Calculated properties

Cr2AgS4 (Fd-3m), spins parallel by mBEEF -> largest local spin magnetic moment μ_spin 3.049 μB
MnNiGe (P63/mmc), spins 90° spiral by HSE06 hybrid DFT -> largest local spin magnetic moment μ_spin 3.862 μB
CrVO2 (R-3m, No. 166), spin-parallel state by DFT (PBEsol) -> largest local spin magnetic moment μ_spin 2.472 μB, electronic density of states near the Fermi level (within about 0.4 eV) 0.839 states/eV per atom, near-EF spin polarization 18.96 %
HMnOI (Pmc21, No. 26), biaxially strained by -3% in the (010) plane by r2SCAN+rVV10 -> largest local spin magnetic moment μ_spin 4.510 μB
MnRb2Br4 (I4/mmm, No. 139) by PBEsol+SOC (remark: not the ground state) -> largest local spin magnetic moment μ_spin 4.423 μB, magnitude of the largest atomic orbital magnetic moment 0.008 μB
VInBaF6 (P3m1, No. 156), magnetic moments in a 120° spiral by DFT-LDA -> largest local spin magnetic moment μ_spin 1.798 μB, relative energy (FM start = 0) 6.631 meV per V atom
NbVI6 (P-31m) by r2SCAN+SOC -> largest local spin magnetic moment μ_spin 2.469 μB, magnitude of the largest atomic orbital magnetic moment 0.033 μB
CrLi2F4 (C2/m, No. 12) by HSE06 hybrid DFT -> largest local spin magnetic moment μ_spin 3.722 μB